wurtzite GaN (space group P63mc), Mg on Ga's site next to P on N's site, charge 0, spin 1/2, about C3v symmetry, nucleus: Ga with 4 N at 1.91 to 1.96 Å, 3.74 Å from the atom with the most spin, mean of 6 alike | hybrid DFT (HSE06) (remark: the isotropic part lacks core polarization) | smallest-magnitude principal value of the ⁶⁹Ga hyperfine tensor -7.21 MHz | intermediate-magnitude principal value of the ⁶⁹Ga hyperfine tensor -7.83 MHz | gallium-69 hyperfine parameter along the principal axis of strongest coupling -8.12 MHz
β-gallium sesquioxide, pair made of Fe at the Ga position and F at the O position, charge +1, spin 5/2, on the O site with 3 Ga at a mean 1.91 Å and the Ga site with 6 O at a mean 2.00 Å, about C1 symmetry, nucleus: Ga with 4 O at 1.83 to 1.86 Å, 3.35 Å from the atom with the most spin | hybrid DFT (HSE06) (remark: the isotropic part lacks core polarization) | smallest-magnitude principal value of the ⁶⁹Ga hyperfine tensor 5.32 MHz | intermediate-magnitude principal value of the ⁶⁹Ga hyperfine tensor 5.87 MHz | gallium-69 hyperfine parameter along the principal axis of strongest coupling 8.22 MHz